With PET-MAD-S 1.6 (machine-learned potential), we obtain for HfTi4VN6 (P3m1, No. 156) a stiffness matrix element C44 of 186.7 GPa and a polycrystalline Poisson's ratio ν (Hill average) of 0.255.
With optB88-vdW, we obtain for Cd3SSe2 (10-10) (P-3m1, No. 164) (slab thickness = 13.6 Å) an E_vac − E_CBM of 4.6 eV.
Calculations on N substituting for O (site 3 of 8) in SnSiO4 (P21) (1 in 16) with HSE06@PBE yield a theoretical HOMO-LUMO energy gap ΔE_HL of 2.819 eV and a largest atomic spin magnetic moment of 0.278 μB.
Calculations on a lead dopant on an indium site in CuPt-ordered InGaP2 (R3m, No. 160) (1/7 substitution) with DFT (PBEsol) (remark: doubtful) yield a total magnetic moment per cell of 0.336 μB and a largest atomic spin magnetic moment of 0.040 μB.
With DFT (PBE), we obtain for a neutral germanium vacancy (site 1 of 3) in Ge5C (I-4m2, No. 119) (Ge-rich limit, 30-atom supercell) (remark: doubtful: it includes the strain energy of another functional's geometry) a defect formation enthalpy ΔH_f of -0.6 eV.
With DFT-LDA, we obtain for a neutral zirconium vacancy in C14 ZrAl2 (P63/mmc, No. 194) (Al-rich limit, 36-atom supercell) (remark: doubtful: it includes the strain energy of another functional's geometry) a defect formation enthalpy ΔH_f of 1.6 eV.
With DFT (PBE), we obtain for the (100) surface of In3Ga2 (I4/mmm) (6.9 Å film) (remark: doubtful) a density of states N(E) averaged over approximately E_F ± 0.2 eV of 0.360 states/eV per atom.
Calculations on Pd5Ni (P-3m1, No. 164) with MEAM (force field) yield a lowest Γ-point phonon frequency excluding acoustic modes (imaginary reported as negative) of 48.76 cm^-1.
Calculations on TaW (010) (Cmme, No. 67) (slab thickness = 6.9 Å) with r2SCAN meta-GGA yield a density of states N(E) averaged over approximately E_F ± 0.2 eV of 0.925 states/eV per atom.
Calculations on LiIn (Pm-3m) with r2SCAN+D4 (remark: doubtful: it includes the strain energy of another functional's geometry) yield a formation energy per atom of -0.3 eV atom⁻¹.
With WC, we obtain for a phosphorus dopant on a germanium site (site 7 of 8) in Pb3Ge8C (Pm, No. 6) (12.5% P-doped) a density of states N(E) averaged over approximately E_F ± 0.4 eV of 0.347 states/eV per atom.
With r2SCAN meta-GGA, we obtain for PbSbAsO6 (P312, No. 149) a polycrystalline transverse sound velocity of 2.827 km/s and a θ_D^el of 392.8 K.
Calculations on Si5GeN8 (R-3m) with DFT-LDA (remark: doubtful: it includes the strain energy of another functional's geometry) yield a mixing energy relative to Ge3N4 and Si3N4 in the Fd-3m structure of 36.48 meV per atom.
With DFT (PBEsol), we obtain for Ti2CS (11-20) (P63/mmc, No. 194) (slab thickness = 4.7 Å) a work function Φ of 3.9 eV.
Calculations on the (100) facet of rutile (TiO2) (slab thickness = 11.5 Å) with PBE+U (remark: doubtful: it includes the strain energy of another functional's geometry) yield a surface energy σ of 0.8 J m⁻². When TiO2 (rutile, P42/mnm) is measured, the mean surface energy is 2.2 J/m² (surface enthalpy).
Calculations on CeNi2Ge2 (I4/mmm, No. 139) with DFT (PBEsol) yield a volume of 16 Å³/atom.
With DFT (PBEsol), we obtain for TaNbP4 (010) (Cm, No. 8) (slab thickness = 8.1 Å) a mean NN distance of 2.395 Å, a film thickness (nucleus to nucleus) of 6.552 Å and a minimum distance between any two atoms of 2.165 Å.
Calculations on Ta2WNbMo2C3N3 (Cm, No. 8) with PET-OMat-S (machine-learned potential) yield a K_0 of 324 GPa.
With DFT (PBE), we obtain for TaNb3Al12 (Pmmm, No. 47) a formation energy per atom of -0.4 eV atom⁻¹.
With rSCAN, we obtain for LiCo3Fe3Si3Ge (R3m, No. 160) a density of states N(E) averaged over approximately E_F ± 0.4 eV of 0.586 states/eV per atom, a spin polarisation in the vicinity of the Fermi level of -38.20 % and a largest atomic spin magnetic moment of 2.306 μB.
Calculations on CsBaI3 (010) (Pnma, No. 62) (slab thickness = 10.5 Å) with PBEsol+D3(BJ) yield a valence band maximum below the vacuum level of 5.8 eV.
With DFT (PBEsol), we obtain for a two-dimensional (2D) nanosheet of GaS a valence band maximum below the vacuum level of 6.3 eV.
With PET-OMat-S (machine-learned potential), we obtain for NbNi2In (P4/mmm, No. 123) a formation energy per atom of -0.1 eV atom⁻¹.
Calculations on tetragonal Zr2Fe (101) (slab thickness = 6.3 Å) with DFT-LDA yield a work function Φ of 4.1 eV.